Computed values

1. Al(001) in contact with rutile-type ZnF₂(110): r²SCAN+rVV10 spacing 1.92 Å
2. Co(0001) in contact with Ti-terminated orthorhombic perovskite-type CaTiO₃(010): r²SCAN+rVV10 spacing 1.51 Å